Calculated properties

When N on O's site near the interface of amorphous Al2O3 on amorphous InGa3Zn2O8 (2.5 Å into the amorphous InGa3Zn2O8 from interface 1, at a site bonded to 2 Ga + 2 Zn) is calculated with HISS (remark: one site in one model; includes a wider rearrangement of the stack; the same calculation in HSE06 missed its lab check), the effective correlation energy U (charge 0) is -0.09 eV.
We ran transition-state theory on r²SCAN+rVV10 on a single Cr adatom on the Al(110) surface (remark: this method missed its lab check on barriers; the adatom is metastable, as it's lower once it enters or rearranges the surface) and found that its rate per path of hopping in the easiest direction (25 °C) is 13000 s⁻¹, its rate per path of hopping in the easiest direction (100 °C) is 630000 s⁻¹, its rate per path of hopping in the easiest direction (250 °C) is 5.3e+07 s⁻¹ and its rate per path of hopping in the easiest direction (400 °C) is 6.2e+08 s⁻¹.